Simulation summary

LiLuO2 in I41/amd, +0.75% biaxial strain in the (110) plane
functional: PET-OMat-S (machine-learned potential)
mean atomic volume: 12.1 Å³/atom